{"compound": "HfWRuC (hafnium tungsten ruthenium carbide)", "space_group": "No. 187", "system": "v_Ru⁰ (next to 6 Hf and 6 Ru), 32-atom cell, from the pure elements", "method": "r2SCAN+SOC", "E_f [eV]": 2.4}
{"compound": "ordered Sn0.125Ge0.875", "space_group": "No. 115", "system": "Sn_Ge⁰ (site 1 of 4), 32-atom cell, Sn-rich", "method": "HSE06", "remark": "doubtful: it includes the strain energy of another functional's geometry", "E_f [eV]": 0.2}